Simulation summary

Q: What does r2SCAN on r2SCAN+rVV10 geometries give for a surface Si atom (bonded to 4 O, and to N of the adsorbate; 1.5 Å below the adsorbate-free surface's top heavy atom) beside intact adsorbed aniline on dried amorphous SiO2, with strained, exposed Si and 1.4 free OH per nm² (coverage 0.69 per nm²) (remark: one small patch, and a learned potential made the glass; the surface is metastable, as it has a lower form)?
A: The Bader charge of Si (ground state) is 3.21 e and the Bader charge of Si (with the core hole, counting its charge) is 3.27 e.

Q: What does r2SCAN on r2SCAN+rVV10 geometries give for a surface Si atom (bonded to 3 Si, and to Ta of the adsorbate; 0.2 Å below the adsorbate-free surface's top heavy atom) beside reacted Ta(NMe2)5 (split into C6H18N3Ta (on Si) and 2 × C2H6N (on Si)) on clean Si(100)-p(2×2) with buckled dimers (coverage 0.85 per nm²) (remark: other products may be lower)?
A: The Bader charge of Si (ground state) is -0.23 e and the Bader charge of Si (with the core hole, counting its charge) is -1.32 e.

Q: What does r2SCAN on r2SCAN+rVV10 geometries give for a surface Si atom (bonded to 3 N, and to O of the adsorbate; 0.2 Å below the adsorbate-free surface's top heavy atom) beside reacted EtOH (split into C2H5O (on Si) and H (on N)) on clean β-Si$_{3}$N$_{4}$(0001) slab (coverage 0.67 per nm²) (remark: the surface is metastable, as it has a lower form; other products may be lower)?
A: The Bader charge of Si (ground state) is 3.12 e and the Bader charge of Si (with the core hole, counting its charge) is 3.14 e.